First-principles data

1. amorphous HfO2 with 6.7 OH per nm², tetrakis(dimethylamido)hafnium adsorbed on a full inhibitor layer of butanoic acid (bound by nPrCOOH + OH* → C4H7O2* + H2O; 5.0 per nm²), 1.19 nm² cell: r2SCAN+rVV10 (remark: one patch of a glass that a learned potential made) minimum molecule–inhibitor H–H distance 2.31 Å, z(Hf, precursor) − z(top heavy atom, undisturbed layer) 2.3 Å, Bader charge of the adsorbate 0.02 e
2. bare Ru(0001), reaction [C2H3O2]* + Ru(PhEt)(Et-chd) → [C2H3O2]Ru(PhEt)* + Et-chd (Ru(PhEt)(Et-chd) = (1-ethyl-1,4-cyclohexadiene)(ethylbenzene)ruthenium) at a full inhibitor layer of acetic acid (bound by AcOH → C2H3O2* + ½ H2; 7.6 per nm²), less one molecule per cell,, 1.57 nm² cell, gas at 10 Pa: transition-state theory on r2SCAN+rVV10 (remark: not checked against measurements; from a constrained structure, not a true saddle; with estimated vibrations) lg(r_net / s⁻¹) per site, competing pathways excluded, T = 150 °C -20.7, lg(r_net / s⁻¹) per site, competing pathways excluded, T = 250 °C -16.8, lg(r_net / s⁻¹) per site, competing pathways excluded, T = 350 °C -14.1
3. amorphous SiO2 surface with an OH density of 4.1 nm⁻², reaction O-H* + Ru(EtCp)(NC4H4) → O-Ru(EtCp)* + pyrrole (Ru(EtCp)(NC4H4) = (ethylcyclopentadienyl)(pyrrolyl)ruthenium) at a full inhibitor layer of (dimethylamino)trimethylsilane (bound by SiMe3(NMe2) + H* → SiC3H9* + C2H7N; 2.8 per nm²), less one molecule per cell,, cell footprint 1.45 nm²: ωB97M-V//r2SCAN+rVV10 (remark: not checked against measurements; from a constrained structure, not a true saddle; one patch of a glass that a learned potential made; the slab has a lower form; the top may be a constrained point on the way into the layer) transition-state energy relative to the separated reactants 0.38 eV, reaction barrier from the adsorbed state 1.22 eV, ΔE‡ shift of the TS level by the inhibitor (inhibited − uninhibited, best site on each) 0.71 eV
4. bare TiN(100) surface, reaction [C4H11O3Si]* + Mo(CO)6 → [C4H11O3Si]Mo(CO)5* + CO at a full inhibitor layer of butyltrihydroxysilane (bound by Si(nBu)(OH)3 → SiC4H11O3* + ½ H2; 5.6 per nm²), less one molecule per cell,, cell footprint 1.78 nm²: r2SCAN+rVV10 (remark: not checked against measurements; a higher saddle may lie on the way; a structure isn't fully relaxed; from a constrained structure, not a true saddle) transition-state energy relative to the separated reactants 2.19 eV
5. (2×1)-O/W(110) with 1/2 ML of O at 3-fold sites, reaction Ru(tmm)(CO)3 → Ru(tmm)(CO)2* + CO* (Ru(tmm)(CO)3 = tricarbonyl(trimethylenemethane)ruthenium) at a full inhibitor layer of (dimethylamino)trimethylsilane (bound by SiMe3(NMe2) → SiC3H9* + C2H6N*; 1.2 per nm²), less one molecule per cell,, 1.70 nm² surface unit cell, gas-phase pressure of 10 Pa: transition-state theory on rev-vdW-DF2//r2SCAN+rVV10 (remark: not checked against measurements; from a constrained structure, not a true saddle; other bonds change too; the top may be a constrained point on the way into the layer; with estimated vibrations) log10 of the forward rate constant from the adsorbed state (s⁻¹) at 250 °C 6.6, common logarithm of the rate coefficient for the reverse process (per second) at 250 °C 10.4, log10 of forward reaction events per site per second at 250 °C, disregarding the reverse reaction -1.5
6. clean copper (111) surface, bis(hexafluoroacetylacetonato)copper adsorbed on a full inhibitor layer of butanethiol (bound by BuSH → C4H9S* + ½ H2; 6.1 per nm²), less one molecule per cell,, 1.48 nm² surface unit cell, gas-phase pressure of 10 Pa: transition-state theory on optB88-vdW//r2SCAN+rVV10 (remark: not checked against measurements; the adsorbed precursor is ionized, so this holds only at about one per cell; with estimated vibrations) log10 of the equilibrium fractional coverage by the intact molecule at 250 °C, ignoring reactions -0.9